DFT results

r2SCAN predicts that Ag2NiSn in P4/nmm, no. 129 (biaxial ε∥ = +3%, (110) plane) (remark: doubtful) has an energy difference ΔE with respect to the unstrained lattice of 9.959 meV per atom.

RPBE gives sphalerite ZnTe (-0.8% [001] uniaxial strain) an energy difference ΔE with respect to the unstrained lattice of 0.245 meV per atom and a σ_uniaxial (tensile > 0) of -0.307 GPa.

SevenNet-l3i5 (machine-learned potential) predicts that Nd2Ir2O7 in Fd-3m (+1.5% biaxial strain in the (001) plane) has an energy difference ΔE with respect to the unstrained lattice of 4.790 meV per atom and an average in-plane stress (tensile positive) of 3.912 GPa.

SevenNet-0 (machine-learned potential) gives Sc2InAlGaN5 in Cm, no. 8 (biaxial ε∥ = -1.5%, (001) plane) an energy difference ΔE with respect to the unstrained lattice of 5.703 meV per atom and an average in-plane stress (tensile positive) of -5.615 GPa.